DFT results

With r2SCAN + transition-state theory, we obtain for interstitial H in non-crystalline Ga-Zn oxide of metal ratio Ga:Zn = 1:1 (162-atom sample no. 4) (remark: a learned potential made the glass; not checked against measurements) a ratio of the proton's diffusivity to the deuteron's (at 100 °C) of 2.1 and a ratio of the proton's diffusivity to the deuteron's (at 200 °C) of 2.0.